aqueous [Hf(C₆H₄NO₂)(OH)(H₂O)₅]²⁺ ion, dodecahedral, singlet, ligand bound by 1 carboxyl O and 1 ring N; ligand, in any protonation state: picolinate
functional: B3LYP-D4/C-PCM with no outer waters
bond length from Hf to the ligand's carboxyl O: 2.114 Å
bond length from Hf to the ligand's ring N: 2.414 Å
bond length from Hf to hydroxide: 1.989 Å
shortest bond length from Hf to water: 2.275 Å
longest bond length from Hf to water: 2.347 Å